First-principles data

1. Ga3 In3 N1 P1 Sb4 (Pmm2): LDA (remark: doubtful: it includes the strain energy of another functional's geometry) mixing enthalpy with respect to Pmm2 In₆NPSb₄ and Pmm2 Ga₆NPSb₄ 31.14 meV/atom